Computed values

| compound | case | method | remark | result |
|---|---|---|---|---|
| amorphous HfO2 and amorphous SiO2 between TiN(001) electrodes with 1.7 more O per nm² | Hf atom (bonded to 1 C at 2.00 Å and 5 O at 2.11 to 2.36 Å; bonded to the added C; 3.6 Å into the amorphous HfO2 from the electrode's outer plane) at C on O's site (2.1 Å into the amorphous HfO2 from the electrode's outer plane) in a stack | r2SCAN ΔSCF | atoms' shifts narrowly missed their lab check; one small model of the interface; includes a wider rearrangement of the stack; the oxide's binding energies are probably too high | Hf 4f chemical shift with respect to HfF₄ vapour (solid's binding energy from the Fermi level, vapour's from the vacuum level) -9.11 eV |
| monoclinic HfO₂(010) film with Mo(110) top and bottom electrodes and 5.6 × 10¹⁴ cm⁻² of extra oxygen | Hf atom (bonded to 7 O at 2.08 to 2.27 Å; 3.1 Å into the monoclinic HfO2(010) from the electrode's outer plane) in a stack | PBEsol ΔSCF on r2SCAN geometries | atoms' shifts narrowly missed their lab check; one small model of the interface; a final state screened by an electron from the metal, up to 1 eV under the poorly screened one; the oxide's binding energies are probably too high | Hf 4f chemical shift with respect to HfF₄ vapour (solid's binding energy from the Fermi level, vapour's from the vacuum level) -8.34 eV |
| amorphous HfO2 between TiN(001) electrodes with 5.2 more O per nm² | Hf atom (bonded to 7 O at 2.07 to 2.24 Å and 1 N at 2.73 Å; bonded to the added O; 2.6 Å into the amorphous HfO2 from the electrode's outer plane) at interstitial O (1.8 Å into the amorphous HfO2 from the electrode's outer plane) in a stack | LAK ΔSCF on r2SCAN geometries | atoms' shifts narrowly missed their lab check; one small model of the interface; the stack has a lower, rebuilt form; includes a wider rearrangement of the stack; atoms move off their sites; the oxide's binding energies are probably too high | Hf 4f chemical shift with respect to HfF₄ vapour (solid's binding energy from the Fermi level, vapour's from the vacuum level) -8.85 eV |
| monoclinic HfO2(010) between W(110) electrodes | Hf atom (bonded to 5 O at 2.01 to 2.20 Å; 2.7 Å into the monoclinic HfO2(010) from the electrode's outer plane) in a stack | LAK ΔSCF on r2SCAN geometries | atoms' shifts narrowly missed their lab check; one small model of the interface; a final state screened by an electron from the metal, up to 1 eV under the poorly screened one; the oxide's binding energies are probably too high | Hf 4f chemical shift with respect to HfF₄ vapour (solid's binding energy from the Fermi level, vapour's from the vacuum level) -9.00 eV |
| orthorhombic Hf₀.₅Zr₀.₅O₂ MIM structure with W(001) electrodes | Hf atom (bonded to 6 O at 2.07 to 2.21 Å and 1 W at 3.67 Å; 2.5 Å into the orthorhombic Hf0.5Zr0.5O2 from the electrode's outer plane that the polarization points towards) in a stack | PBEsol ΔSCF on r2SCAN geometries | atoms' shifts narrowly missed their lab check; one small model of the interface; a final state screened by an electron from the metal, up to 1 eV under the poorly screened one; the oxide's binding energies are probably too high | Hf 4f chemical shift with respect to HfF₄ vapour (solid's binding energy from the Fermi level, vapour's from the vacuum level) -8.71 eV |
| HfO₂-on-GaAs heterostructure with (110) substrate orientation | mean line of the regular Hf atoms inside the amorphous HfO2 in a stack | PBEsol ΔSCF on HSE06 geometries | one small model of the interface | offset of the GaAs-VBM-referenced Hf 4f binding energy from the vacuum-referenced value for HfF₄ vapor -8.03 eV |
| TiN(111)/orthorhombic Hf₀.₅Zr₀.₅O₂/TiN(111) stack with 5.6 additional O atoms per nm² | Hf atom (bonded to 5 O at 2.09 to 2.20 Å and 1 B at 2.36 Å; bonded to the added B; 2.7 Å into the orthorhombic Hf0.5Zr0.5O2 from the electrode's outer plane that the polarization points towards) at interstitial B (1.6 Å into the orthorhombic Hf0.5Zr0.5O2 from the electrode's outer plane that the polarization points towards) in a stack | r2SCAN ΔSCF | atoms' shifts narrowly missed their lab check; one small model of the interface; the oxide has a head-to-head domain wall; includes a wider rearrangement of the stack; atoms move off their sites; a final state screened by an electron from the metal, up to 1 eV under the poorly screened one; the oxide's binding energies are probably too high | Hf 4f chemical shift with respect to HfF₄ vapour (solid's binding energy from the Fermi level, vapour's from the vacuum level) -9.20 eV |
| monoclinic HfO2(001) between TaC(001) electrodes | Hf atom (bonded to 5 O at 1.91 to 2.18 Å; 3.0 Å into the monoclinic HfO2(001) from the electrode's outer plane) in a stack | r2SCAN ΔSCF | atoms' shifts narrowly missed their lab check; one small model of the interface; a final state screened by an electron from the metal, up to 1 eV under the poorly screened one; the oxide's binding energies are probably too high | Hf 4f chemical shift with respect to HfF₄ vapour (solid's binding energy from the Fermi level, vapour's from the vacuum level) -8.46 eV |
| monoclinic HfO₂(001) slab supported on non-crystalline SiO₂ | mean line of the regular Hf atoms inside the monoclinic HfO2 in a stack | PBEsol ΔSCF on HSE06 geometries | one small model of the interface | difference of the Hf 4f binding energy from that of gaseous HfF4 (the solid's counted from the valence band maximum of monoclinic HfO2, and the gas's from the vacuum level) -10.58 eV |